First-principles data

With HSE, we obtain for a two-dimensional (2D) nanosheet of Bi2Sb4Se3Te6 (+4% equibiaxial in-plane strain) a computed smallest direct gap of 0.868 eV.

Calculations on Ge2As2Te5 (P-3m1, #164) (under 1.5 GPa pressure) with TASK (remark: doubtful: the gap is so narrow that the bands may be crossed or inverted) yield a computed smallest direct gap of 0.017 eV.

With rev-vdW-DF2, we obtain for Sn3ZnO4 (tin zinc oxide) (R3m, #160) a computed band-gap energy of 1.20 eV.

Calculations on AgP2 (silver phosphide) (P2_1/c, #14) (+4.5% [001]/[010] shear strain) with PW91 yield a softest optical mode frequency at q = 0 (negative if unstable) of 55.75 cm⁻¹.

With Tersoff (force field), we obtain for Ge5Si3 (Cm, #8) (-4.5% equibiaxial strain in (001)) a V/N of 20.3 Å^3/atom.

Calculations on C (R-3m) (-2% biaxial strain in the (0001) plane) with mBJ yield a computed band-gap energy of 0.00 eV. Experiment gives unstrained C (phase not stated) a band gap of 5.47 eV (indirect).

With HSE, we obtain for Cd2SSe (P3m1, #156) a computed band-gap energy of 1.74 eV.

With LAK, we obtain for BaZnAsF (P4/nmm, #129) (in the BaZnPF lattice) a hole effective mass (harmonic mean over directions) of 0.455 m_e.

With GGA-PBEsol, we obtain for CeCu2Ge2 (I4/mmm) a V/N of 16.9 Å^3/atom.

Calculations on TiSiO4 (Cmmm) (-1.5% uniaxial strain along [100]) with rigid-ion Morse (force field) yield a strain energy per atom of 2.272 meV per atom and a uniaxial tensile stress (negative in compression) of -5.257 GPa.

With r²SCAN, we obtain for HfTi3O8 (Pmmm) (+0.8% uniaxial strain along [010]) a computed band-gap energy of 2.19 eV.

With rev-vdW-DF2, we obtain for ZrSi3C2Ge2 (P3m1, #156) a V/N of 15.6 Å^3/atom.

With GGA-PBEsol, we obtain for CoNiCu intermetallic (C2, #5) (-3% equibiaxial strain in (010)) (remark: doubtful) a strain energy per atom of 24.27 meV per atom.

With CHGNet 0.3.0 (machine-learned potential), we obtain for AgInO3 (silver indium oxide) (R3m, #160) a softest optical mode frequency at q = 0 (negative if unstable) of 105.2 cm⁻¹.

Calculations on ScY2AlO6 (R3) with MACE-MPA-0 (machine-learned potential) (remark: without LO-TO splitting) yield a highest Γ-point phonon frequency of 621 cm⁻¹.

With PBE+D3(BJ), we obtain for Hf2ZrS6 (C2/m) (-4.5% biaxial strain in the (001) plane, other dimensions held) (remark: without LO-TO splitting) a highest Γ-point phonon frequency of 355 cm⁻¹.